Simulation summary

We ran DFT-r2SCAN on V₁₁Rh [Immm] and found that its V 3d partial density of states at the Fermi level per eV per V atom is 1.05 and its Rh 4d partial density of states at the Fermi level per eV per Rh atom is 0.24.
When Ba₂CuAu₃ [Fmmm] is calculated with DFT-r2SCAN, the Im ε_inter at ħω = 0.5 eV is 26, the Im ε_inter at ħω = 0.75 eV is 23, the Im ε_inter at ħω = 1 eV is 11, the Im ε_inter at ħω = 1.25 eV is 9.5, the Im ε_inter at ħω = 1.5 eV is 13 and the Im ε_inter at ħω = 2 eV is 13.